DFT results

When a neutral Cu interstitial in Zr3N4 (I41/amd) (28-atom cell, N-rich) is calculated with LDA (remark: doubtful: it includes the strain energy of another functional's geometry), the defect formation energy is 1.62 eV. We ran PW91 on a neutral Se vacancy in PdSeS (P21/c) (24-atom cell, from the pure elements) (remark: doubtful: it includes the strain energy of another functional's geometry) and found that its defect formation energy is 0.97 eV. We ran GGA-PBE on a neutral aluminum antisite on the indium site in InGa₂Al₃N₆ (P3m1) (48 atoms per supercell, pure elements as reference) and found that its defect formation energy is -3.65 eV. We ran MACE-MPA-0 (machine-learned potential) on a neutral Sr-on-Ba antisite in SrBaH4 (P4/mmm) (24-atom cell, from the pure elements) and found that its defect formation energy is -0.17 eV. When a neutral hafnium vacancy (site 1 of 2) in Al₄Hf₃C₆ (R3̄m) (52 atoms per supercell, pure elements as reference) is calculated with GGA-PBEsol, the defect formation energy is 8.99 eV. We ran GGA-PBE on a neutral Cd vacancy in CdO (Fm-3m) (32-atom cell, Cd-rich) (remark: doubtful) and found that its defect formation energy is 3.68 eV. When a neutral carbon vacancy (next to 4 W) in WSiC₂ (P3m1) (32 atoms per supercell, pure elements as reference) is calculated with PET-OMAD-S (machine-learned potential), the defect formation energy is 0.00 eV. When a neutral B vacancy (site 3 of 3) in AlB3N4 (Pm) (32-atom cell, from the pure elements) is calculated with vdW-DF-C09 (remark: doubtful: it includes the strain energy of another functional's geometry), the defect formation energy is 8.18 eV.